Cs$_2$LiTaO$_4$(111) slab (space group Pm$\bar{3}$n, #223) | DFT (r2SCAN) (remark: perhaps lowered by a distortion) | surface energy γ 0.1 J/m^2
Pd5Zn2In2 (space group P4/mmm), (110) surface | DFT (r2SCAN) | surface energy γ 1.1 J/m^2
KSr$_3$Ta$_4$O$_{12}$(111) slab (space group P4/mmm, #123) | DFT (r2SCAN) | surface energy γ 1.4 J/m^2
Sc$_2$S$_3$ (scandium sesquisulfide) (space group C2/m, #12), (10$\bar{2}$) slab | DFT (r2SCAN) | surface energy γ 0.5 J/m^2
RbSbTeO$_6$(011) slab (space group Imma, #74) | DFT (r2SCAN) | surface energy γ 1.0 J/m^2
AgScSe$_2$(01$\bar{1}$1) slab (space group P3m1, #156) | DFT (r2SCAN) | surface energy γ 0.4 J/m^2
CaLa$_2$Se$_4$(100) slab (space group I$\bar{4}$2d, #122) | DFT (r2SCAN) | surface energy γ 0.6 J/m^2
Ag2HgSnTe2Se2 (space group C2), (100) surface | r2SCAN+rVV10 (remark: may be polar) | surface energy γ 0.7 J/m^2
MgZn$_3$O$_4$(11$\bar{2}$0) slab (space group P6$_3$mc, #186) | DFT (r2SCAN) | surface energy γ 1.2 J/m^2
Ti3TcO (space group P4/nmm), (001) surface | DFT (PBEsol) | surface energy γ 0.9 J/m^2
Ni$_2$O$_3$ (nickel sesquioxide) (space group R$\bar{3}$c, #167), (0001) slab | DFT (r2SCAN) | surface energy γ 0.9 J/m^2
Cr$_9$C$_7$N$_2$(332) slab (space group Immm, #71) | DFT (r2SCAN) | surface energy γ 1.9 J/m^2
NaPrSnS$_3$(01$\bar{1}$3) slab (space group P3m1, #156) | r2SCAN+rVV10 | surface energy γ 0.5 J/m^2
SrAl3 (space group Cmcm), (151) surface | DFT (r2SCAN) | surface energy γ 0.9 J/m^2
HfF$_4$ (hafnium(IV) fluoride) (space group I4/mmm, #139), (105) slab | r2SCAN+rVV10 | surface energy γ 0.4 J/m^2
Ta$_3$Mo$_4$Re$_2$Fe(111) slab (space group P4/mmm, #123) | DFT (r2SCAN) | surface energy γ 3.2 J/m^2
(B$_3$P$_4$H$_{16}$)(BF$_4$) (space group P2$_1$/m, #11), (001) slab | r2SCAN+rVV10 (remark: perhaps lowered by a distortion) | surface energy γ 0.1 J/m^2
Cd$_2$SbAs(010) slab (space group Pca2$_1$, #29) | r2SCAN+rVV10 | surface energy γ 0.6 J/m^2
VB$_3$(001) slab (space group C2/m, #12) | DFT (r2SCAN) | surface energy γ 2.9 J/m^2
CsCuGeTe$_3$(110) slab (space group P4cc, #103) | DFT (r2SCAN) (remark: perhaps lowered by a distortion) | surface energy γ 0.2 J/m^2
MgNi(101) slab (space group P4/mmm, #123), no spin | DFT (r2SCAN) | surface energy γ 1.3 J/m^2
Sc$_2$BS(10$\bar{1}$1) slab (space group R$\bar{3}$m, #166) | DFT (r2SCAN) | surface energy γ 0.6 J/m^2
Ti$_2$RuRh(110) slab (space group Fm$\bar{3}$m, #225) | DFT (PBEsol) | surface energy γ 2.2 J/m^2
Mg$_4$Se$_3$S(111) slab (space group P$\bar{4}$3m, #215) | DFT (r2SCAN) | surface energy γ 0.7 J/m^2